Simulation summary

At the r2SCAN ΔSCF on r2SCAN+rVV10 geometries level, a surface Co atom (bonded to 9 Co, and to N of the adsorbate; 0.2 Å above the adsorbate-free surface's top heavy atom; one of 2 alike) beside the adsorbed product of the step SiH3(NiPr2) → SiH3* + NiPr2* on bare Co(0001) surface (adsorbate coverage of 1.19 per nm²) (remark: its lab check passed, but had no case like this; the product may have lower forms; about the mean of a spin-split line) shows a core-level Co 2p3/2 binding-energy shift (relative to the substrate's own line) of -0.03 eV, an initial-state part of the Co 2p3/2 shift (relative to the substrate's own line) of -0.05 eV and a final-state (screening) part of the Co 2p3/2 shift (relative to the substrate's own line) of 0.02 eV.
At the PBEsol ΔSCF on r2SCAN+rVV10 geometries level, a surface Co atom (bonded to 7 Si, and to Cl of the adsorbate; 0.5 Å below the adsorbate-free surface's top heavy atom) beside reacted GaCl3 (split into Cl2Ga (on Co and Si) and Cl (on Co and Si)) on clean CoSi$_{2}$(111) with the surface stacking sequence Si/Co/Si (adsorbate coverage of 0.91 per nm²) (remark: its lab check passed, but had no case like this; other products may be lower) shows a core-level Co 2p3/2 binding-energy shift (relative to the substrate's own line) of -0.22 eV.